Calculated properties

NdBiO2Cl2 in P4/nmm by r²SCAN => formation energy -2.39 eV per atom
Bi4Te5S in R-3m by optB86b-vdW => formation energy -0.26 eV per atom
Ti3SnO8 in P2/m by HSE => formation energy -2.79 eV per atom
CaBi2 in Cmcm by r²SCAN => formation energy -0.62 eV per atom
LiNb2O5 in Cmcm by r²SCAN => formation energy -2.75 eV per atom
Fe3O4 in Imma by r2SCAN+U => formation energy -1.65 eV per atom; vs measured: Fe3O4 (magnetite, Fd-3m): formation enthalpy -1117.1 kJ/mol (298 K)
Ba8In8O19 in Cm by r²SCAN => formation energy -2.28 eV per atom
Zn3BeTe4 in I-42m by r²SCAN => formation energy -0.54 eV per atom